Simulation summary

monoclinic CoNiCuAl3 (Pm), -2.25% biaxial strain in the (010) plane by WC -> DOS within ~0.4 eV of E_F 0.412 states/eV per atom, spin polarization near the Fermi level -6.95 %, maximum local spin moment 0.468 μB
monoclinic W3Ge2Si4 (C2/m) by GGA-PBEsol -> lattice constant a 12.13 Å, lattice parameter b 4.579 Å, length of lattice vector c 4.579 Å, ρ_calc 10.76 g/cm3, nearest-neighbor distance averaged over all atoms 2.599 Å, lattice parameter β (conventional cell) 100.9 deg
β-molybdenum ditelluride, +1% biaxial strain in the (001) plane by LDA -> DOS within ~0.4 eV of E_F 0.362 states/eV per atom, elastic strain energy 2.307 meV/atom, ⟨σ_∥⟩ (tension positive) 1.440 GPa
rhombohedral Si5Ge4Sn (R3m) by GGA-PBE -> lattice constant a 4.018 Å, length of lattice vector c 49.48 Å, ρ_calc 3.957 g/cm3, nearest-neighbor distance averaged over all atoms 2.430 Å, shortest Si nearest-neighbour distance 2.368 Å, largest Si–ligand distance in the first coordination shell 2.448 Å